Calculated properties

At the r2SCAN+rVV10 level, AuTlS2 in I-42d, No. 122 shows a net magnetization of 0.0 μB/atom.
At the PBEsol level, Hg4SrK4C24 in P6/mmm, No. 191 shows a ρ_calc of 4.16 g cm⁻³ and a density of states at the Fermi level of 0.22 per eV per atom.
According to r²SCAN, Sr3Be2P2F4 in I4/mmm (anion: P) has a ΔE_hydrolysis (to PH3) of -2.46 eV per H₂O.
At the r2SCAN+rVV10 level, BaPb3Cl8 in Pm-3m shows a net magnetization of 0.0 μB/atom.
At the HSE06 level, KRbSiF6 in F-43m, No. 216 shows a calculated min. direct gap of 9.70 eV.
At the HSE06 level, KBiTi2O6 in C2/m shows a net magnetization of 0.0 μB/atom.
At the r²SCAN level, Pt9Pd6IrP2 in C2/m, No. 12 shows a 633 nm reflectivity contrast between light polarizations of 1 points, a ratio of the second-largest to the largest principal plasma energy of 0.85, a mean interband contribution to Im ε between 800 and 2500 nm of 74.7, a mean absorption cross section per unit volume of a small sphere in water at wavelengths from 700 to 1350 nm of 2.8 μm² per μm³ and a mean absorption cross section per unit volume of a small sphere in water at wavelengths from 400 to 700 nm of 13.8 μm² per μm³.
At the r2SCAN+rVV10 level, SbOCl (antimony oxychloride) in C2/m, No. 12 shows a net magnetization of 0.0 μB/atom.